Calculated properties

* gas-phase dissociation TiF4(AsH3)⁺ (in loosely held pieces) → TiF3(AsH3)⁺ + F: ωB97M-V//ωB97X-D3(BJ) (remark: not checked against measurements) dissociation energy at 0 K 3.38 eV
* gas-phase dissociation SiMe(OH) → SiMe + OH: r²SCAN-D4//ωB97X-D3(BJ) (remark: not checked against measurements) bond dissociation energy at 0 K 5.08 eV
* monoclinic HfO2 (P21/c), interstitial Ir, charge -1, atom: Hf with 7 O at 2.05 to 2.37 Å and 1 Ir at 2.63 Å, 2.6 Å from the defect: HSE06 ΔSCF on r²SCAN geometries (remark: such values missed their lab check, which had only other elements; the frozen core may make Hf's shifts 10 to 20% too large) core-level Hf 4f binding-energy shift (relative to the perfect crystal) -0.80 eV
* CoCp2 adsorbed on hydroxylated wurtzite ZnO(10-10), with 3.0 terminal OH, 3.0 bridging OH and 3.0 H2O per nm², coverage 0.75 per nm², intact: r²SCAN+rVV10 (remark: not checked against measurements; the gap nearly closes, so it's sensitive to the cell and method) adsorption energy (negative if bound) -0.76 eV
* titanium disilicide (No. 63), C incorporated on the Si sublattice (C_Si), the 4c Si site whose nearest neighbor is Si at 2.51 Å: r²SCAN (remark: not checked against measurements) formation energy relative to that of C's most stable site (extreme Ti-rich limit, where a native defect costs no energy) 1.27 eV, formation energy relative to that of C's most stable site (extreme Si-rich limit, where a native defect costs no energy) 2.00 eV, formation energy relative to that of C's most stable site (chemical potentials midway between their two extremes) 1.27 eV
* reaction of HF(aq) with the low-k SiOCH model cluster Si(CH3)3-CH3 that cleaves the Si–C bond, 3 further explicit waters, etchant at 1 mol/L, direct path with no adduct: LC-ωPBE-D3(BJ)/SMD//B3LYP-D4 (remark: this method missed its lab check; the change with temperature is unreliable) log10 of the Eyring rate per bond in s⁻¹ (80 °C, 1 mol/L of etchant) -12.1
* metal-insulator-metal stack of monoclinic (010) ZrO2 with (001) TiN electrodes, Zr atom (bonded to 5 O at 1.94 to 2.24 Å; 3.1 Å into the monoclinic ZrO2(010) from the electrode's outer plane) in a stack: LAK ΔSCF on r²SCAN geometries (remark: atoms' shifts narrowly missed their lab check; one small model of the interface; the stack has a lower, rebuilt form; the stack's own moments are left out; a final state screened by an electron from the metal, up to 1 eV under the poorly screened one; the oxide's binding energies are probably too high) difference of the Zr 3d binding energy from that of gaseous ZrF4 (the solid's counted from the Fermi level, and the gas's from the vacuum level) -9.01 eV
* the gas-phase ion-pair formation e⁻ + AlH3(py) → AlH2(py)⁺ + H⁻ + e⁻, py: pyridine: r²SCAN-D4//ωB97X-D3(BJ) (remark: not checked against measurements) thermochemical threshold energy at 0 K 7.95 eV
* tetragonal (P42/nmc) Hf0.5Zr0.5O2 with Si on 6.25% of the cation sites, stress-free, one quasi-random Hf15Zr15Si2O64 cell: GGA-PBEsol (remark: not checked against measurements; the tetragonal cell is distorted, and is tetragonal only on average; the cell is held, and may deform if free) mean optical permittivity 5.24
* clean TiN(100) surface, bis(ethylcyclopentadienyl)ruthenium adsorbed on a full inhibitor layer of HCOOH (bound by HCOOH → CHO2* + ½ H2; 5.6 per nm²), 1.78 nm² cell: r²SCAN+rVV10 shortest distance from the molecule's Ru to an inhibitor's H 2.95 Å, height of the precursor's Ru above the undisturbed layer's top heavy atom 3.5 Å, net Bader charge of the adsorbed molecule 0.03 e
* anatase TiO2 with 1 Hf for Ti in 8 formula units, (101) film at -2% biaxial strain, space group Cm, the ideal anatase cell's axes: r²SCAN+rVV10 (remark: not checked against measurements) lattice constant a 3.841 Å, lattice constant b 3.724 Å, lattice constant c 9.605 Å, volume per formula unit 34.31 Å³, largest deviation of a cell angle from 90° 2.5 degrees
* V_O containing one H in amorphous In_5Ga_1Zn_3O_x, mean over sites: r²SCAN (remark: a learned potential made the glass; not checked against measurements; the RPA puts such levels lower in energy; leaves out sites that trap nothing, so probably too deep for the whole film; some of its traps are shallow in r2SCAN, and may ionise in a larger cell) transition level below conduction band (+1/-1) -1.15 eV, transition level below conduction band (+1/-1, after any downhill hop at each charge) -1.39 eV
* amorphous SiO2 with 4.1 OH per nm², H2O adsorbed on a full inhibitor layer of (dimethylamino)trimethylsilane (bound by SiMe3(NMe2) + H* → SiC3H9* + C2H7N; 2.8 per nm²), 1.45 nm² cell, gas at 10 Pa: transition-state theory on rev-vdW-DF2//r²SCAN+rVV10 (remark: r2SCAN+rVV10 missed its lab check on layers' densities and losses; one patch of a glass that a learned potential made; the slab has a lower form) log10 of the equilibrium fractional coverage by the intact molecule, ignoring reactions (250 °C) -6.9
* substitutional In at a site 4.0 Å below the Rh(110) surface: rev-vdW-DF2 height of In above the clean surface's top atoms -3.86 Å, displacement of In from the lattice site 0.09 Å, distance from In to the nearest Rh 2.72 Å, Bader charge of In 0.74 e, largest displacement of a host atom 0.12 Å
* amorphous Ga-Zn mixed oxide with a molar Ga-to-Zn ratio of 1:5, O atom (neighbours Ga at 1.85 Å (which has 4 O), Zn at 1.90 Å (3 O), Zn at 1.98 Å (4 O); 3.45 Å from the defect) at an O vacancy holding one H (charge 0; as H on metal; the missing O was bonded to 4 Zn; nearest metals Zn at 1.9 Å, Zn at 1.9 Å, Zn at 1.9 Å, Zn at 2.7 Å and Zn at 2.9 Å): HSE06 on r²SCAN geometries (remark: not checked against measurements; a learned potential made the glass; it may ionize in a larger cell; this form is never the stable one in HSE06) isotropic ¹⁷O hyperfine coupling -60.6 MHz, principal ¹⁷O hyperfine value (smallest in size) -47.8 MHz, principal ¹⁷O hyperfine value (middle in size) -48.3 MHz, principal ¹⁷O hyperfine value (largest in size) -85.8 MHz
* aluminum nitride, B–vacancy defect pair (B_Al–V_Al), charge -2, spin 1/2, about C1 symmetry, nucleus: Al with 4 N at 1.87 to 1.92 Å, 4.29 Å from the atom with the most spin: HSE quadrupole coupling eQVzz/h of ²⁷Al 2.45 MHz, field-gradient asymmetry η 0.60, net spin on the atom (in its Voronoi cell) 0.010 electrons, net s spin on the atom (in its PAW sphere) 0.002 electrons, net p spin on the atom (in its PAW sphere) 0.005 electrons, net d spin on the atom (in its PAW sphere) 0.001 electrons